DFT results

B3 BeS, (001)-plane biaxial strain: +1% by r2SCAN → directional harmonic mean hole mass ⟨1/m_h*⟩⁻¹ 0.511 m_e, strain-induced change in total energy 1.494 meV atom⁻¹, ⟨σ_∥⟩ (tension positive) 1.714 GPa
PbZnTe2 (I-42d, No. 122) by r2SCAN+rVV10 → directional harmonic mean hole mass ⟨1/m_h*⟩⁻¹ 0.566 m_e
C3H9ClSi (P21/m), at 1 GPa by HSE06+D3 (remark: doubtful) → directional harmonic mean hole mass ⟨1/m_h*⟩⁻¹ 1.785 m_e
MgCd2ZnTe4 (R3m, No. 160), (0001)-plane biaxial strain: -1.5% by r2SCAN → directional harmonic mean hole mass ⟨1/m_h*⟩⁻¹ 0.322 m_e, strain-induced change in total energy 3.808 meV atom⁻¹, ⟨σ_∥⟩ (tension positive) -1.163 GPa
Cd8Mg2SeSTe8 (P1, No. 1) by PBEsol → directional harmonic mean hole mass ⟨1/m_h*⟩⁻¹ 0.199 m_e
Mg2Ge5ZnO8 (P4mm, No. 99) by r2SCAN+rVV10 (remark: doubtful: the gap is so narrow that the bands may be inverted) → directional harmonic mean hole mass ⟨1/m_h*⟩⁻¹ 1.000 m_e
YSc2Al2N5 (C2/m, No. 12), (001)-plane biaxial strain: +1% by PBEsol → directional harmonic mean hole mass ⟨1/m_h*⟩⁻¹ 0.461 m_e, strain-induced change in total energy 2.996 meV atom⁻¹, ⟨σ_∥⟩ (tension positive) 4.576 GPa
In2AlBN4 (Pm, No. 6) by PBEsol → directional harmonic mean hole mass ⟨1/m_h*⟩⁻¹ 0.351 m_e
Pb2Ti4O9F2 (C2/m, No. 12), (010)-plane biaxial strain: +2% by GLLB-SC → directional harmonic mean hole mass ⟨1/m_h*⟩⁻¹ 2.986 m_e
C16H30Si2 (P-1), at 2 GPa by LDA → directional harmonic mean hole mass ⟨1/m_h*⟩⁻¹ 2.801 m_e
Au2CdSnS4 (Pmn2_1, No. 31), fixed Au2CdGeS4 cell by r2SCAN (remark: doubtful) → directional harmonic mean hole mass ⟨1/m_h*⟩⁻¹ 0.803 m_e
BaAl2Ga2O7 (P6_3/m, No. 176), at 1.5 GPa by r2SCAN → directional harmonic mean hole mass ⟨1/m_h*⟩⁻¹ 2.250 m_e
WZ GaAs, +3% biaxial strain in (11-20), no Poisson relaxation by r2SCAN → directional harmonic mean hole mass ⟨1/m_h*⟩⁻¹ 0.068 m_e, strain-induced change in total energy 20.94 meV atom⁻¹, ⟨σ_∥⟩ (tension positive) 4.745 GPa; vs lab value: unstrained GaAs (F-43m): hole mass = 0.5 m_e (298 K)
SrLa2HfO6 (R-3, No. 148) by PBEsol → directional harmonic mean hole mass ⟨1/m_h*⟩⁻¹ 1.678 m_e, Hill-averaged shear modulus G_H 52.67 GPa, E_VRH 134.3 GPa, elastic modulus C11 217.1 GPa, elastic modulus C12 98.77 GPa
Ga2SeTe2 (Imm2, No. 44), +2.25% axial strain along [100] at fixed cross-section by GLLB-SC → directional harmonic mean hole mass ⟨1/m_h*⟩⁻¹ 0.364 m_e
GaBr2I (C2/m, No. 12) by r2SCAN+D3(BJ) (remark: doubtful) → directional harmonic mean hole mass ⟨1/m_h*⟩⁻¹ 0.914 m_e